Calculated properties

According to WC, KBiZr$_{2}$O$_{6}$ (C2/m, monoclinic) has a harmonic mean of the directional hole effective masses of 0.707 m0. According to GGA-PBE, Ge$_{5}$SiN$_{8}$ (F-43m, cubic) has a harmonic mean of the directional hole effective masses of 0.704 m0, a Hill-averaged shear modulus G$_{H}$ of 171.9 GPa, a VRH Young's modulus of 412.1 GPa, a single-crystal elastic constant C11 of 378.4 GPa and a single-crystal elastic constant C12 of 152.8 GPa. According to TPSS, Pb2SSe (P3m1) has a harmonic mean of the directional hole effective masses of 0.291 m0. At the GGA-PBE level, Cs2HBr (P4/mmm) shows a harmonic mean of the directional hole effective masses of 1.304 m0. According to GGA-PBE, manganese dioxide (P4$_{2}$nm, tetragonal) (remark: doubtful) has a harmonic mean of the directional hole effective masses of 2.152 m0. According to vdW-DF2, SnCdS2 (P-6m2) (remark: doubtful: the gap is so narrow that the bands may be inverted) has a harmonic mean of the directional hole effective masses of 0.919 m0. According to r2SCAN meta-GGA, MgSc2N2F2 (F-43m) (remark: doubtful) has a harmonic mean of the directional hole effective masses of 2.279 m0. At the PBE+D3(BJ) level, CuSbCl$_{4}$ (P2/m, monoclinic) (remark: doubtful) shows a harmonic mean of the directional hole effective masses of 3.132 m0. At the vdW-DF-cx level, KSrCO$_{3}$F (P-6m2, hexagonal) (remark: doubtful) shows a harmonic mean of the directional hole effective masses of 1.973 m0. At the GGA-PBEsol level, omeiite (OsAs$_{2}$) (+1.5% biaxial strain in the (010) plane, other dimensions held) shows a harmonic mean of the directional hole effective masses of 1.155 m0, a strain energy of 10.02 meV atom⁻¹ and a mean in-plane stress σ$_{∥}$ (positive = tensile) of 6.155 GPa. At the GGA-PBEsol level, Cs2FI (P4/mbm) shows a harmonic mean of the directional hole effective masses of 0.735 m0. At the r2SCAN meta-GGA level, zinc indium telluride (I-4, tetragonal) (at 1.5 GPa) shows a harmonic mean of the directional hole effective masses of 0.234 m0. According to GGA-PBEsol, Be$_{2}$ZnF$_{6}$ (C222, orthorhombic) (+1.6% biaxial strain in the (001) plane) has a harmonic mean of the directional hole effective masses of 3.803 m0, a strain energy of 0.957 meV atom⁻¹ and a mean in-plane stress σ$_{∥}$ (positive = tensile) of 0.714 GPa. According to vdW-DF-C09, InGa3O6 (Cm) (+2.4% biaxial strain in the (100) plane) (remark: doubtful) has a harmonic mean of the directional hole effective masses of 0.562 m0. At the rev-vdW-DF2 level, WMoSeTe$_{2}$S (P3m1, trigonal) (+0.5% biaxial strain in the (0001) plane) shows a harmonic mean of the directional hole effective masses of 1.029 m0, a strain energy of 0.595 meV atom⁻¹ and a mean in-plane stress σ$_{∥}$ (positive = tensile) of 0.955 GPa. At the mBJ level, ScIn$_{3}$O$_{6}$ (P-3m1, trigonal) shows a harmonic mean of the directional hole effective masses of 2.886 m0. At the GGA-PBE level, Al$_{4}$PSb$_{2}$As (Pm, monoclinic) shows a harmonic mean of the directional hole effective masses of 0.333 m0. At the r²SCAN+D3(BJ) level, GaAl2N3 (P3m1) (remark: doubtful) shows a harmonic mean of the directional hole effective masses of 0.586 m0. At the DFT-LDA level, Pb5SSeTe3 (No. 107) (remark: doubtful: the gap is so narrow that the bands may be inverted) shows a harmonic mean of the directional hole effective masses of 0.110 m0. At the PBE+D3(BJ) level, AlCl3 (C2/m) (at 1 GPa) shows a harmonic mean of the directional hole effective masses of 1.454 m0. At the GGA-PBE level, BiIn$_{2}$GaO$_{6}$ (R3, rhombohedral) shows a harmonic mean of the directional hole effective masses of 2.135 m0, a Hill-averaged shear modulus G$_{H}$ of 50.24 GPa, a VRH Young's modulus of 133.5 GPa, a single-crystal elastic constant C11 of 233.0 GPa and a single-crystal elastic constant C12 of 125.8 GPa. At the mBJ level, HfGeSi$_{2}$O$_{8}$ (Pmmm, orthorhombic) shows a harmonic mean of the directional hole effective masses of 2.362 m0. When CdTe (F-43m) is measured, the hole mass is 0.72 m_e. According to GGA-PBE, zinc blende cadmium telluride (F-43m, cubic) has a harmonic mean of the directional hole effective masses of 0.144 m0. According to GGA-PBEsol, InGaAlP3 (P3m1) has a harmonic mean of the directional hole effective masses of 0.228 m0. At the WC level, cubic SrZrO3 (Pm-3m) (+1% biaxial strain in the (111) plane) shows a harmonic mean of the directional hole effective masses of 1.248 m0, a strain energy of 2.510 meV atom⁻¹ and a mean in-plane stress σ$_{∥}$ (positive = tensile) of 2.783 GPa. At the GGA-PBEsol level, palmierite-type strontium orthovanadate (+2.4% uniaxial strain along [0001], other dimensions held) (remark: doubtful) shows a harmonic mean of the directional hole effective masses of 2.095 m0. At the r2SCAN meta-GGA level, Sc3In2N5 (I4/mmm) (+2.25% uniaxial strain along [001], other dimensions held) shows a harmonic mean of the directional hole effective masses of 0.531 m0. According to r2SCAN meta-GGA, CdHg2Zn2S5 (Imm2) (-1.5% biaxial strain in the (010) plane) has a harmonic mean of the directional hole effective masses of 0.336 m0, a strain energy of 3.354 meV atom⁻¹ and a mean in-plane stress σ$_{∥}$ (positive = tensile) of -1.470 GPa. According to PBE+D3(BJ), trigonal magnesium arsenide (-2% biaxial strain in the (10-10) plane) has a harmonic mean of the directional hole effective masses of 0.161 m0, a strain energy of 5.878 meV atom⁻¹ and a mean in-plane stress σ$_{∥}$ (positive = tensile) of -1.938 GPa. According to r2SCAN meta-GGA, GeSi$_{2}$O$_{6}$ (C222, orthorhombic) (+3.6% biaxial strain in the (100) plane, other dimensions held) (remark: doubtful) has a harmonic mean of the directional hole effective masses of 2.805 m0. At the DFT-LDA level, CdAlInTe$_{4}$ (I-4, tetragonal) shows a harmonic mean of the directional hole effective masses of 0.215 m0. At the r2SCAN meta-GGA level, GeCO$_{4}$ (F-43m, cubic) (remark: doubtful) shows a harmonic mean of the directional hole effective masses of 1.877 m0.